Computed values

PET-OMAD-S (machine-learned potential) run on CN4TaW4 in P-6m2 finished: volume = 10.3 Å³ per atom
SevenNet-0 (machine-learned potential) run on In2Ir in Fddd, biaxial ε_∥ = +0.8%, (010) plane finished: energy relative to the unstrained cell = 0.433 meV/atom, mean in-plane stress, positive in tension = 0.424 GPa